First-principles data

Q: What does DFT (r2SCAN) give for S segregated at the Σ5 (310)[001] symmetric tilt grain boundary in fcc Ir (solute replacing Ir at 0.3 Å from the GB plane, coverage of 1 atom per 0.94 nm²) (remark: this method missed its lab check)?
A: The impurity segregation energy with respect to the substitutional position in bulk Ir (negative = attractive) is -1.57 eV.